At the PBEsol level, the (0001) surface of α-quartz GeO2 (space group P3121) (5.7 Å film) shows a surface energy of 1.78 J/m2.
At the WC level, CoZn (10-10) (space group P6_3/mmc) (6.8 Å thin film) (remark: doubtful: it includes the strain energy of another functional's geometry) shows a surface energy of 1.83 J/m2.
According to PBEsol, AgAuCuSn (11-20) (space group P3m1) (4.2 Å thin film) has a surface energy of 0.86 J/m2.
At the PBE+SOC level, ordered SnSe0.5Te0.5 (11-20) (space group R-3m) (4.3 Å thin film) (remark: doubtful: it includes the strain energy of another functional's geometry) shows a surface energy of 0.14 J/m2.